Calculated properties

r2SCAN + T-matrix and Boltzmann transport predicts that an As atom occupying a C lattice site in zincblende silicon carbide (N$_{defect}$ = 1e20 cm^-3, charge state +1, free-carrier scattering omitted) (remark: this method missed its lab check on dopants that give free carriers; the defect's scattering is probably a little low; may not be converged in the phonon mesh) has a κ$_{lat}$ at room temperature with the defect modeled as a pure force-constant perturbation of 364 W/(m·K). r2SCAN + T-matrix and Boltzmann transport predicts that a Sc atom occupying a Si lattice site in β-silicon nitride (charge state -1, free-carrier scattering neglected, directionally averaged) (remark: this method missed its lab check on dopants that give free carriers; the defect's scattering is probably a little low; this method makes the pure crystal's conductivity far too high) has a lattice contribution to the thermal conductivity at room temperature with 1 × 10¹⁷ defects per cm³ of 204 W/(m·K), a lattice thermal conductivity (LTC) with 1 × 10^18 defects/cm^3 at room temperature of 198 W/(m·K), a phonon contribution to the thermal conductivity at room temperature with 1 × 10¹⁹ defects per cm³ of 160 W/(m·K) and a phononic thermal conductivity at room temperature with 1 × 10²⁰ defects per cubic centimeter of 80.7 W/(m·K). HSE06 (partly with r2SCAN force constants) + T-matrix and Boltzmann transport predicts that interstitial Fe in wurtzite AlN (space group P63mc) (neutral, 2 unpaired electrons, 1e20 defects/cm³, averaged over directions) (remark: the same calculation in r2SCAN missed its lab check; leaves out scattering by the defect's spin or reorientation) has a lattice thermal conductivity κ$_L$ at room temperature with the defect modeled as a massless force-constant perturbation of 194 W/(m·K). HSE06 (partly with r2SCAN force constants) + T-matrix and Boltzmann transport predicts that interstitial Fe in gallium arsenide (GaAs) (neutral defect with 2 unpaired electrons) (remark: the same calculation in r2SCAN missed its lab check; leaves out scattering by the defect's spin or reorientation) has a lattice contribution to the thermal conductivity at room temperature with 1 × 10¹⁷ defects per cm³ of 46.2 W/(m·K), a lattice thermal conductivity (LTC) with 1 × 10^18 defects/cm^3 at room temperature of 45.9 W/(m·K), a phonon contribution to the thermal conductivity at room temperature with 1 × 10¹⁹ defects per cm³ of 43.5 W/(m·K), a phononic thermal conductivity at room temperature with 1 × 10²⁰ defects per cubic centimeter of 31.4 W/(m·K) and a lattice thermal conductivity at room temperature for a defect concentration of 1 × 10²¹ cm⁻³ of 14.1 W/(m·K). r2SCAN + T-matrix and Boltzmann transport predicts that Bi on Al's site in α-Al2O3 (space group R-3c) (neutral, 1e20 defects/cm³, averaged over directions) (remark: this method missed its lab check; may not be converged in the phonon mesh) has a phonon thermal conductivity at room temperature with the defect's mass mismatch but unchanged force constants of 27.4 W/(m·K) and a κ$_{lat}$ at room temperature with the defect modeled as a pure force-constant perturbation of 31.4 W/(m·K). PBEsol (partly with r2SCAN force constants) + T-matrix and Boltzmann transport gives a Hf atom occupying a B lattice site in c-boron arsenide (off-centre Hf configuration, q = +1, n$_{def}$ = 1 × 10^20 cm^-3, phonon–electron scattering omitted) (remark: the same calculation in r2SCAN missed its lab check on dopants that give free carriers; from a small supercell, whose images affect the defect strongly) a phonon thermal conductivity at room temperature with the defect's mass mismatch but unchanged force constants of 121 W/(m·K) and a κ$_{lat}$ at room temperature with the defect modeled as a pure force-constant perturbation of 112 W/(m·K). PBEsol (partly with r2SCAN force constants) + T-matrix and Boltzmann transport predicts that N on O's site in α-Ga2O3 (space group R-3c) (charge -1, no free-carrier scattering, 1e20 defects/cm³) (remark: the same calculation in r2SCAN missed its lab check on dopants that give free carriers; the defect's scattering is probably a little low) has an in-plane (⊥ c) lattice thermal conductivity at room temperature of 14.7 W/(m·K) and a κ$_L$ ∥ c at room temperature of 15.3 W/(m·K). PBEsol (partly with r2SCAN force constants) + T-matrix and Boltzmann transport predicts that Sb on C's site in C (space group Fd-3m) (neutral, 1 unpaired electron) (remark: the same calculation in r2SCAN missed its lab check; leaves out scattering by the defect's spin or reorientation; rough, as its electronic state depends on the k-points; the force constants are rough; sensitive to a small gap between the defect's levels) has a lattice contribution to the thermal conductivity at room temperature with 1 × 10¹⁷ defects per cm³ of 2280 W/(m·K), a lattice thermal conductivity (LTC) with 1 × 10^18 defects/cm^3 at room temperature of 2090 W/(m·K), a phonon contribution to the thermal conductivity at room temperature with 1 × 10¹⁹ defects per cm³ of 1390 W/(m·K) and a phononic thermal conductivity at room temperature with 1 × 10²⁰ defects per cubic centimeter of 442 W/(m·K). HSE06 (partly with r2SCAN force constants) + T-matrix and Boltzmann transport predicts that As on Zn's site in ZnInGaO4 (space group R3m) (ordered model, charge +1, no free-carrier scattering, 1e20 defects/cm³) (remark: the same calculation in r2SCAN missed its lab check on dopants that give free carriers; the defect's scattering is probably a little low; the real, disordered material conducts heat much less well) has an in-plane (⊥ c) lattice thermal conductivity at room temperature of 18.5 W/(m·K) and a κ$_L$ ∥ c at room temperature of 13.0 W/(m·K). r2SCAN + T-matrix and Boltzmann transport predicts that a Ca atom occupying an In lattice site in indium phosphide (InP) (N$_{defect}$ = 1e20 cm^-3, charge state -1, free-carrier scattering omitted) (remark: this method missed its lab check on dopants that give free carriers; the defect's scattering is probably a little low) has a κ$_{ph}$ at room temperature for a 20 nm phonon-boundary scattering length of 3.78 W/(m·K), a κ$_{ph}$ at room temperature for a 100 nm phonon-boundary scattering length of 7.84 W/(m·K) and a κ$_{ph}$ at room temperature for a 1000 nm phonon-boundary scattering length of 13.6 W/(m·K). r2SCAN + T-matrix and Boltzmann transport gives an Ag substitutional in silicon (Si) (N$_{defect}$ = 1e20 cm^-3, charge state +1, free-carrier scattering omitted) (remark: this method missed its lab check on dopants that give free carriers; may not be converged in the phonon mesh; rough, as its electronic state depends on the k-points; sensitive to a small gap between the defect's levels) a phonon thermal conductivity at room temperature with the defect's mass mismatch but unchanged force constants of 81.0 W/(m·K) and a κ$_{lat}$ at room temperature with the defect modeled as a pure force-constant perturbation of 48.0 W/(m·K). HSE06 (partly with r2SCAN force constants) + T-matrix and Boltzmann transport predicts that interstitial H in monoclinic hafnia (defects of charge +1 at 1 x 10^20 /cm^3, no scattering by free electrons or holes, axis convention c > b > a) (remark: the same calculation in r2SCAN missed its lab check on dopants that give free carriers; the defect's scattering is probably a little low; the host's anharmonic force constants fit less well than usual) has a lattice thermal conductivity along the a axis at room temperature of 12.8 W/(m·K), a b-axis lattice thermal conductivity κ$_{lat}$ at room temperature of 13.7 W/(m·K) and a lattice contribution to the thermal conductivity normal to both the a and b axes at room temperature of 10.9 W/(m·K). HSE06 (partly with r2SCAN force constants) + T-matrix and Boltzmann transport gives a Zr atom occupying a B lattice site in c-boron nitride (defect charge +1, carrier-phonon scattering not included) (remark: the same calculation in r2SCAN missed its lab check on dopants that give free carriers; the defect's scattering is probably a little low; from a small supercell, whose images affect the defect strongly) a lattice contribution to the thermal conductivity at room temperature with 1 × 10¹⁷ defects per cm³ of 898 W/(m·K), a lattice thermal conductivity (LTC) with 1 × 10^18 defects/cm^3 at room temperature of 857 W/(m·K), a phonon contribution to the thermal conductivity at room temperature with 1 × 10¹⁹ defects per cm³ of 675 W/(m·K), a phononic thermal conductivity at room temperature with 1 × 10²⁰ defects per cubic centimeter of 288 W/(m·K) and a lattice thermal conductivity at room temperature for a defect concentration of 1 × 10²¹ cm⁻³ of 68.4 W/(m·K). HSE06 (partly with r2SCAN force constants) + T-matrix and Boltzmann transport gives a B atom occupying a N lattice site in gallium nitride (GaN) (charge state +4, off-site B (interstitial–vacancy-like), free-carrier scattering neglected, defect concentration 1×10²⁰ cm⁻³, directionally averaged) (remark: the same calculation in r2SCAN missed its lab check on dopants that give free carriers; the defect's scattering is probably a little low; from a small supercell, whose images affect the defect strongly; the force constants are rough) a κ$_{ph}$ at room temperature for a 20 nm phonon-boundary scattering length of 11.7 W/(m·K), a κ$_{ph}$ at room temperature for a 100 nm phonon-boundary scattering length of 18.8 W/(m·K) and a κ$_{ph}$ at room temperature for a 1000 nm phonon-boundary scattering length of 27.5 W/(m·K). PBEsol (partly with r2SCAN force constants) + T-matrix and Boltzmann transport gives a Sb atom occupying a Sn lattice site in rutile tin dioxide (space group P4$_2$/mnm, no. 136) (N$_{defect}$ = 1e20 cm^-3, charge state +1, free-carrier scattering omitted) (remark: the same calculation in r2SCAN missed its lab check on dopants that give free carriers; the defect's scattering is probably a little low) an in-plane (⊥ c) lattice thermal conductivity at room temperature of 31.7 W/(m·K) and a κ$_L$ ∥ c at room temperature of 47.0 W/(m·K). r2SCAN + T-matrix and Boltzmann transport gives Mo on Ga's site in zinc-blende GaP (space group F-43m) (charge -1, no free-carrier scattering, 1e20 defects/cm³) (remark: this method missed its lab check on dopants that give free carriers; the defect's scattering is probably a little low) a κ$_{lat}$ at room temperature with the defect modeled as a pure force-constant perturbation of 82.2 W/(m·K).